DFT results

| Compound | Case | Functional | Remark | Stable charge across the gap of Si [e] |
|---|---|---|---|---|
| an O vacancy near the interface of SiO2 on Si(001) (model 2) | 0.2 Å into the amorphous SiO2 from interface 1, at a site bonded to 2 Si | HISS | one site in one model; shallow levels aren't counted | 0.00 |